Computed values

With PBE0-D3(BJ)//ωB97X-D3(BJ), we obtain for Cl⁺ fragment ion production via e⁻ + BCl(NH3) → B(NH3) + Cl⁺ + 2e⁻ in the gas phase (remark: not checked against measurements) a thermochemical threshold energy at 0 K of 17.86 eV.
With CCSD(T)//ωB97X-D3(BJ), we obtain for dissociative electron attachment to gas-phase ZrF3(OH) yielding ZrF2(OH)⁻ + F (remark: not checked against measurements) a thermochemical threshold energy at 0 K of 5.89 eV.
With PBE0-D3(BJ)//ωB97X-D3(BJ), we obtain for the electron-induced ion-pair dissociation of gaseous Ru(C4H6)(CO)2 into CO⁺ and Ru(C4H6)(CO)⁻ (ligand: butadiene) (remark: not checked against measurements) a thermochemical threshold energy at 0 K of 15.04 eV.
With r2SCAN-D4//ωB97X-D3(BJ), we obtain for the gas-phase dissociative electron attachment e⁻ + HNEtMe → C2H5⁻ + NHMe (parent molecule: ethylmethylamine) (remark: not checked against measurements) a thermochemical threshold energy at 0 K of 3.49 eV.